Computed values

PBEsol on HSE06 geometries gives a Mn substitutional on Ge in rutile GeO<sub>2</sub> (P4<sub>2</sub>/mnm, tetragonal) (charge -1, spin 2, about D2h symmetry) a summed spin population Σρ(Ge) of 0.18 electrons, a summed spin population Σρ(Mn) of 3.39 electrons and a summed spin population Σρ(O) of 0.43 electrons.